Computed values

r²SCAN+rVV10 predicts that NaVO2(IO3)2·H2O (#4) has a mean Bader basin volume (Na) of 8.3 Å³, a mean Bader basin volume (V) of 7.3 Å³, a mean Bader basin volume (H) of 1.8 Å³, a mean Bader basin volume (I) of 15.5 Å³ and a mean Bader basin volume (O) of 15.7 Å³.

r2SCAN predicts that WV4Nb (#216) has an elastic constant (C11) of 337 GPa, an elastic constant (C12) of 169 GPa and an elastic constant (C44) of 86.8 GPa.

r2SCAN predicts that Mo2PuCsO8 (#164) has a distance to the next valence band of its spin of 0.13 eV.

r2SCAN predicts that ZrCu2Na2S4 (#12) has a shear modulus of 22.8 GPa, a Young's modulus of 60.0 GPa, a Poisson ratio of 0.31, a density of 3.91 g/cm³, a hydrostatic bulk modulus of 52.7 GPa and a universal anisotropy index of 3.0.

r²SCAN + SOC gives AlVMn2 (#225) an orbital moments (spins along a, Mn) of 0.005 μB, an orbital moments (spins along a, V) of -0.020 μB and an orbital moments (spins along a, Al) of 0.002 μB.

r2SCAN predicts that Ni2Mn2GeSi (#26) has a states at the Fermi level of 0.33 per eV per atom.

r2SCAN predicts that Au2PdRhBa6 (#146) has a mean Bader charge (Ba) of 1.04 e, a mean Bader charge (Rh) of -1.84 e, a mean Bader charge (Pd) of -1.57 e and a mean Bader charge (Au) of -1.41 e.

r²SCAN+rVV10 gives C4H8CdCl2N8 (#14) an energy of formation of -0.32 eV per atom.

r2SCAN gives MnW2B2 (#127) an electrons per atom (filled shells, W 5d) of 5.0, a band centre from the Fermi level (filled shells, W 5d) of -3.96 eV, an electrons per atom (filled shells, Mn 3d) of 5.7, a band centre from the Fermi level (filled shells, Mn 3d) of -2.68 eV, an electrons per atom (filled shells, B 2p) of 2.6 and a band centre from the Fermi level (filled shells, B 2p) of -5.23 eV.

r2SCAN predicts that NpCrGa2O8 (#65) has a net moment of 0.00 μB per atom.

r2SCAN predicts that Ca2PtP (Amm2) has a mean interband ε2 from 800 to 2500 nm of 9.6.

r2SCAN gives Rh2SrGe (#63) a volume of 19.8 Å³ per atom.

r2SCAN predicts that Sn2CuNi (#51) has a permittivity at 633 nm (ε1) of -9.7 and a permittivity at 633 nm (ε2) of 17.

r²SCAN+U shifted to the HSE06 gap predicts that MgCrF5 (C2/c) has a refractive index at 589 nm (at 6° from c) of 1.47, a refractive index at 589 nm (nearly perpendicular to the bc plane) of 1.49 and a refractive index at 589 nm (along b) of 1.50.

r2SCAN predicts that LaOHSe (#11) has a distance to the next valence band of 0.00 eV.

r2SCAN predicts that recoil-free γ-ray resonance absorption by ruthenium-99 in ZnRuMg2 (#44) has an isomer shift against Ru metal (Ru) of -0.49 mm/s, a quadrupole coupling (Ru) of 0.51 mm/s, a field gradient Vzz (Ru) of 6.54 ×10²¹ V/m² and a field gradient's asymmetry (Ru) of 0.44.

r2SCAN gives Y3Ir2Au (P4/mmm) a width of hyperbolic range of 0.00 eV and a mean interband ε2 from 800 to 2500 nm of 32.

r²SCAN+rVV10 gives MgSb (#61) an electrons per atom (filled shells, Sb 5s) of 1.8, a band centre from the valence band top (filled shells, Sb 5s) of -8.92 eV, an electrons per atom (filled shells, Sb 5p) of 4.3 and a band centre from the valence band top (filled shells, Sb 5p) of -2.10 eV.

r2SCAN predicts that Ni9Hf2Sc (#166) has a states at the Fermi level of 0.81 per eV per atom.

r²SCAN+U gives Ce3CmV4O16 (C222) a hole mass (along a) of 4.6 m_e.

r²SCAN+rVV10 predicts that C17H21N (#2) has a nearest neighbours (C–H) of 1.08 Å, a nearest neighbours (C–C) of 1.39 Å and a nearest neighbours (C–N) of 1.45 Å.

r2SCAN gives GaZn3Pt3 (#166) a field gradient Vzz (Zn) of 7.48 ×10²¹ V/m², a field gradient's asymmetry (Zn) of 0.19, a quadrupole coupling size (Zn) of 22.1 MHz, a highest NQR line (Zn) of 6.57 MHz, a field gradient Vzz (Ga) of 8.37 ×10²¹ V/m² and a field gradient's asymmetry (Ga) of 0.00.

r2SCAN gives Zr8C3ON4 (#166) an interband ε2 (3 eV) of 3.5 and an interband ε2 (5 eV) of 7.1.

r2SCAN gives InAuSm (#189) a mean interband ε2 from 800 to 2500 nm of 30.